[r²SCAN on r²SCAN+rVV10 geometries] amorphous SiO2 after drying, with 1.4 free OH/nm² and exposed, strained Si centers, C atom (in C4H10Al; bonded to 2 H, C and Al; one of 2 alike) of reacted AlEt3 (split into C4H10Al (on O) and C2H5 (on Si)), coverage 0.69 per nm² (remark: one small patch, and a learned potential made the glass; the surface is metastable, as it has a lower form; other products may be lower): Bader charge of C (ground state) = -0.62 e, Bader charge of C (with the core hole, counting its charge) = -1.35 e, adsorbate's gain of Bader electrons with the core hole (which overstates the charge transfer) = 0.08
[r²SCAN on r²SCAN+rVV10 geometries] clean Ru(0001), C atom (in CH3; bonded to 3 H, and to 3 Ru of the surface; one of 2 alike) of reacted InMe3 (split into CH3In (on Ru) and 2 × CH3 (on Ru)), coverage 0.99 per nm² (remark: other products may be lower): Bader charge of C (ground state) = -0.39 e, Bader charge of C (with the core hole, counting its charge) = -1.20 e, adsorbate's gain of Bader electrons with the core hole (which overstates the charge transfer) = 0.72